Simulation summary

Calculations on a sheet of Sn2TiS4Se2 (space group Cm) (1 layer) with PBE+D3(BJ) (remark: doubtful) yield an IP of 6.01 eV.